Simulation summary

Ta2O5 (Pmmn), -1% uniaxial strain along [001] by DFT-r2SCAN → lattice constant a 3.841 Å, lattice constant b 13.04 Å, lattice constant c 3.838 Å, density 7.638 g/cm³, mean distance to the nearest neighbour 1.931 Å, shortest distance from O to its first shell of neighbours 1.900 Å; vs experiment: unstrained Ta2O5 (phase not stated): density = 8.2 g/cm³ (printed as specific gravity)
Cd2Zn2SSe3 (Amm2) by Stillinger-Weber (force field) → shear modulus (Hill average) 32.43 GPa, Young's modulus (Hill average) 83.34 GPa, highest zone-centre vibration of the computed cell 413.2 cm⁻¹, Poisson's ratio (Hill average) 0.285, longitudinal speed of sound in a polycrystal 4.503 km/s, transverse speed of sound in a polycrystal 2.470 km/s